DFT results

## CoO2H2 (Fdd2)
DFT (r2SCAN) results
ρ_calc: 3.27 g/cm³
energy relative to the most stable decomposition products: 68 meV per atom
energy of cohesion: 4.05 eV atom⁻¹
measured: CoO2H2 (β, C6 type, P-3m1): density = 3.81 g/cm³

## WU2 (P6/mmm)
DFT (PBE) results
ρ_calc: 19.56 g/cm³
energy relative to the most stable decomposition products: 87 meV per atom
energy of cohesion: 6.89 eV atom⁻¹
N(EF): 1.59 per eV per atom